Simulation summary

1. Mo₃NbTa₂ in R3̄m, no. 166: LDA E_form 0.06 eV atom⁻¹
2. CoFe₆Ni₄Pt in Amm2, no. 38: HSE06 (remark: doubtful: it includes the strain energy of another functional's geometry) E_form -0.18 eV atom⁻¹
3. CuCoSnS4 in Imma: BEEF-vdW E_form -0.41 eV atom⁻¹
4. Cd₂HgS₃ in I4/mmm, no. 139: SevenNet-l3i5 (machine-learned potential) E_form -0.33 eV atom⁻¹
5. MnFe3Co2Pt4 in Pmm2: GGA-PBEsol (remark: doubtful) E_form -0.10 eV atom⁻¹
6. Al₂Co₃Ta in P4/mmm, no. 123: LDA E_form -0.54 eV atom⁻¹
7. Fe10Ga5Sn in Immm: LDA (remark: doubtful: it includes the strain energy of another functional's geometry) E_form -0.06 eV atom⁻¹
8. Ga5AlN3Sb3 in Cm: GGA-PBEsol E_form -0.21 eV atom⁻¹